LiAlTi2O6 (space group P4/mmm, No. 123) by DFT (PBE) => ρ 3.369 g/cm^3, ⟨d_NN⟩ 2.039 Å, unit cell dimension a 3.844 Å, length of lattice vector c 7.527 Å, avg. NN distance at the Li site (20 neighbors) 3.051 Å
ZB InP, (001) plane strained biaxially by +2% by DFT (PBE) => ρ 4.495 g/cm^3, ⟨d_NN⟩ 2.597 Å, minimum first-shell distance around In 2.597 Å, maximum distance from In to its first-shell neighbors 2.597 Å, relative change in the (001) interplanar spacing -2.131 % [measured: unstrained InP (cubic, F-43m): density = 4.79 g/cm³]
ordered AlTe0.5Se0.5 (space group P63mc, No. 186) by r²SCAN+D3(BJ) => ρ 3.861 g/cm^3, ⟨d_NN⟩ 2.544 Å, unit cell dimension a 3.911 Å, length of lattice vector c 16.92 Å, avg. NN distance at the Al site (4 neighbors) 2.560 Å
NaLaHf2O6 (space group P4/mmm, No. 123) by DFT (PBEsol) => ρ 7.550 g/cm^3, ⟨d_NN⟩ 2.194 Å, unit cell dimension a 4.050 Å, length of lattice vector c 8.246 Å, avg. NN distance at the Hf site (6 neighbors) 2.052 Å
ZrWO5 (space group Pmn21, No. 31) by DFT-LDA => ρ 5.993 g/cm^3, ⟨d_NN⟩ 1.889 Å, unit cell dimension a 3.818 Å, cell length b 3.875 Å, length of lattice vector c 13.30 Å, avg. NN distance at the Zr site (5 neighbors) 2.035 Å
InBAsSb (space group Pm, No. 6) by DFT (r2SCAN) => ρ 5.832 g/cm^3, ⟨d_NN⟩ 2.359 Å, unit cell dimension a 5.973 Å, cell length b 3.597 Å, length of lattice vector c 8.567 Å, lattice angle β of the conventional cell 94.48 deg
Al6P5As (space group P3m1, No. 156) by DFT (PBEsol) => ρ 2.598 g/cm^3, ⟨d_NN⟩ 2.374 Å, unit cell dimension a 3.893 Å, length of lattice vector c 19.07 Å, avg. NN distance at the Al site (4 neighbors) 2.384 Å
zinc-blende CuCl (space group F-43m) by DFT (PBE) => ρ 4.116 g/cm^3, ⟨d_NN⟩ 2.350 Å, unit cell dimension a 5.426 Å, avg. NN distance at the Cl site (4 neighbors) 2.350 Å [measured: density = 4.14 g/cm³ (nantokite, measured specific gravity), a = 5.41 Å (cF8)]
PdCo3 (space group Cmmm, No. 65) by DFT (PBEsol) => ρ 10.14 g/cm^3, ⟨d_NN⟩ 2.536 Å, unit cell dimension a 5.077 Å, cell length b 7.129 Å, length of lattice vector c 2.563 Å, avg. NN distance at the Co site (12 neighbors) 2.541 Å
CoNi2O3 (space group P-3m1, No. 164) by DFT (PBE) => ρ 6.561 g/cm^3, ⟨d_NN⟩ 2.112 Å, unit cell dimension a 2.974 Å, length of lattice vector c 7.413 Å, avg. NN distance at the Co site (6 neighbors) 2.130 Å
Co3NiGe4 (space group R3, No. 146) by DFT (PBE) => ρ 8.657 g/cm^3, ⟨d_NN⟩ 2.393 Å, unit cell dimension a 6.577 Å, length of lattice vector c 8.080 Å, avg. NN distance at the Ge site (13 neighbors) 2.678 Å
PbHg4SeTe4 (space group R3m, No. 160) by DFT (r2SCAN) => ρ 7.276 g/cm^3, ⟨d_NN⟩ 2.827 Å, unit cell dimension a 4.604 Å, length of lattice vector c 59.64 Å, avg. NN distance at the Hg site (4 neighbors) 2.816 Å